Computed values

ordered Ge₁.₅Si₁.₅N₄ (Imm2), (001) plane strained biaxially by -2% / GLLB-SC / hole mass (harmonic mean over directions): 1.087 m_e